Calculated properties

| Compound | Symmetry | Case | Functional | Remark | Result | measured |
|---|---|---|---|---|---|---|
| Ca4Ba3O7 | No. 71 | - | HSE06 | doubtful | conduction-band effective mass 0.69 m_0 | - |
| TaCu3S3Te | No. 160 | - | evGW0@PBEsol | doubtful: the step to a band edge, which was taken from another method's bands, may not hold here | theoretical lowest direct band-gap energy E_dir 3.159 eV | - |
| PtCd2O4 | No. 55 | - | HSE06 | - | mass per unit volume 9.427 g cm⁻³; ⟨dNN⟩ 2.096 Å; unit cell dimension a 5.533 Å; length of lattice vector b 9.828 Å; lattice parameter c 3.135 Å; average Cd-site bond length (7 nearest neighbors) 2.419 Å | - |
| In2B3P4As | No. 160 | - | PET-MAD-S 1.6 (machine-learned potential) | - | formation energy per atom 0.02 eV/atom | - |
| half-Heusler BiPdEr | - | - | HSE03 | doubtful | mean density of states in a window of roughly ±0.4 eV centred on EF 0.062 states/eV per atom; degree of spin polarisation around EF 14.67 % | - |
| RbCsMgCl4 | I4mm | - | DD-r²SCANH | - | theoretical lowest direct band-gap energy E_dir 8.574 eV | - |
| BiSbGeO5 | No. 8 | - | r2SCAN | - | directionally averaged hole effective mass (harmonic mean) 3.380 m_0; largest normal-mode wavenumber at the simulation cell's Brillouin-zone center 896.0 cm⁻¹; enthalpy of mixing ΔH_mix from the Cmc21 end members Bi2GeO5 and Sb2GeO5 5.783 meV atom⁻¹ | - |
| TaZrYO6 | No. 102 | - | r²SCAN+rVV10 | - | directionally averaged hole effective mass (harmonic mean) 2.255 m_0 | - |
| Cd5Hg3S8 | No. 160 | - | PET-MAD-S 1.6 (machine-learned potential) | without LO-TO splitting | ω_max(Γ) 294 cm⁻¹ | - |
| ZnMgO2 | No. 115 | (001) biaxial strain, ε = +2% | PET-OMat-S (machine-learned potential) | - | E_strained − E_unstrained 3.338 meV atom⁻¹; direction-averaged in-plane stress σip (positive for tension) 2.173 GPa | - |
| PbSe | R-3m | - | PBEsol | - | unit cell dimension a 4.316 Å; lattice parameter c 10.58 Å; mass per unit volume 8.354 g cm⁻³; ⟨dNN⟩ 3.052 Å; mean nearest-neighbour (NN) distance of lead for a coordination number of 6 3.052 Å | PbSe (rock salt, Fm-3m): density = 8.26 g/cm³ |
| ReB2-type ruthenium diboride | No. 194 | - | r2SCAN | - | mean density of states in a window of roughly ±0.2 eV centred on EF 0.342 states/eV per atom; polarization-averaged intraband plasma energy 3.669 eV; ωp (basal plane) 2.099 eV; c-axis Drude plasma frequency 5.619 eV; orientation-averaged ρλ product 15.72 10⁻¹⁶ Ω m²; (ρλ)_ab 34.52 10⁻¹⁶ Ω m² | - |
| strontium aluminate | No. 227 | - | HSE06 | doubtful: it includes the strain energy of another functional's geometry | formation energy per atom -2.84 eV/atom | SrAl2O4 (P21): formation enthalpy = -2340.5 kJ/mol (298 K) |
| ullmannite-type IrSbSe | - | - | r2SCAN | - | mean clamped-ion dielectric constant 15.90; mean long-wavelength refractive index 3.988; birefringence (ne − no) 0.000 | - |
| CdPbCaO2Cl2 | No. 8 | - | LDA | doubtful: it includes the strain energy of another functional's geometry | formation energy per atom -1.88 eV/atom | - |
| ZnCuBa2Ge2 | No. 187 | in the Ba2CuZnSn2 lattice | r2SCAN | doubtful | c-axis Drude plasma frequency 0.341 eV; ρλ product along [001] 1219 10⁻¹⁶ Ω m² | - |